Computed values

Compound	Space group	Case	Theory	Energy of formation [eV/atom]	experiment
Pr3Ni4Ga4	I-43m	-	DFT (r2SCAN)	-0.56	-
PbGe3Se4	Pmc21	-	r²SCAN+rVV10	-0.31	-
Lu2S3	Fddd	treated as non-magnetic	DFT (r2SCAN)	-2.33	-
NaBa4Sb3O12	Im-3m	-	r²SCAN+rVV10	-2.45	-
Hf3Se2	P63/mmc	-	DFT (r2SCAN)	-1.09	-
NiWO4	Cmmm	-	DFT (r2SCAN)	-1.88	NiWO4 (P2/c): formation enthalpy -270.9 kcal/mol (298 K)
MgC2	P42/mnm	-	DFT (r2SCAN)	0.31	formation enthalpy 0.304 eV/atom (298 K)
CoTe2O5	Pbcn	-	r²SCAN+U	-1.21	-
KLiSi2O5	P21	-	r²SCAN+rVV10	-2.84	-
Ca2Mg3Ag9	C222	-	DFT (r2SCAN)	-0.21	-
LuAu2	I4/mmm	-	DFT (r2SCAN)	-0.91	-
CaCu2O4	I41/amd	-	r²SCAN+U+rVV10	-1.33	-
ThCr2B6	Immm	-	DFT (r2SCAN)	-0.56	-
Ta2N3	P21/m	treated as non-magnetic	DFT (r2SCAN)	-1.24	-
Y2TlPb3	Cmmm	-	DFT (r2SCAN)	-0.48	-
PdCu7	Fm-3m	-	DFT (r2SCAN)	-0.04	-